Simulation summary

r²SCAN with HSE06 band edges run on ordered Mg0.25Zn0.75Se (P-43m), Cr interstitial defect, ordered phase of the alloy (remark: a lower state may be missing; such peaks were too low in GaN) finished: PL band maximum ħω_max for radiative capture of a CBM electron in charge state +2 = 1.30 eV
r²SCAN with HSE06 band edges + a polaron self-interaction correction run on rhombohedral barium titanate, Sc-for-Ti substitution (remark: a charge may not be stable; such peaks were too low in GaN; this method missed its lab check on levels) finished: PL band maximum ħω_max for radiative capture of a CBM electron in charge state 0 = 2.62 eV